First-principles data

formula & space group & case & functional & remark & E$_{b}$ (positive if bound) [eV] \\
\hline
Mo & Im$\bar{3}$m, #229 & B-F pair, with B interstitial and F substituting off-center for Mo,, 108-site cell, pair separation 3.09 Å, 2 common host neighbours, B with 6 and F with 5 Mo neighbours & r2SCAN & not checked against measurements; may include binding to the vacancy beside F; the interaction reaches far, so further shells and periodic images may matter & 0.202 \\